Task: estimate the PW91 result for a sheet of dibismuth tritelluride.
Answer: electron affinity 4.45 eV

Q: What does PBEsol+D3(BJ) give for a sheet of GaTe (+3% uniaxial strain in its plane, at right angles to a shortest lattice vector)?
A: The ionization potential is 5.19 eV.

Q: What does r2SCAN give for B2 RhMg?
A: The density of states within about 0.2 eV of the Fermi level is 0.517 states/eV per atom and the mean Fermi velocity is 7.100 10⁵ m/s.

Task: estimate the PBEsol result for La2NiSiS6 in P4/mmm.
Answer: lattice constant a 4.531 Å, lattice constant c 9.031 Å, density 4.988 g/cm³, mean distance to the nearest neighbour 2.430 Å, shortest distance from S to its first shell of neighbours 2.257 Å and longest distance from S to its first shell of neighbours 2.266 Å